DFT results

formula & system & theory & d(Al–N) at the transition state for the bond being cleaved [Å] & rigid-slab imaginary frequency at the first-order saddle point, given as a positive number [cm-1] & net QTAIM charge on the adsorbate in the transition state [e] & zero-point vibrational energy correction to the forward reaction barrier [eV] \\
\hline
reaction Al(dmap)Cl* → AlCl* + dmap* on Al/Cu-terminated θ-CuAl2(101) & dmap: 1-dimethylamino-2-propoxide & rev-vdW-DF2 & 3.28 & 24 & -0.56 & -0.07 \\